compound  case  functional  remark  highest filled level relative to the polar Pca21 phase's (aligned at the anions) [eV]  lowest empty level relative to the polar Pca21 phase's (aligned at the anions) [eV]
antipolar orthorhombic (Pbca) ZrO2 with Se on 1.56% of the anion sites  variable-cell relaxation to zero stress, Zr32O63Se supercell  HSE06 on r2SCAN+rVV10 geometries  not checked against measurements  -0.03  -0.14
tetragonal (P42/nmc) Hf0.25Zr0.75O2 with Ge on 3.12% of the cation sites  stress-free, one quasi-random Zr24Hf7GeO64 cell  HSE06 on r2SCAN+rVV10 geometries  not checked against measurements  -0.13  0.20
P21/c Hf0.5Zr0.5O2 with N and F substituting for 3.12% and 3.12% of the anions respectively  0 GPa, Hf16Zr16O60N2F2 quasirandom supercell, single configuration  HSE06 on r2SCAN+rVV10 geometries  not checked against measurements  0.02  -0.20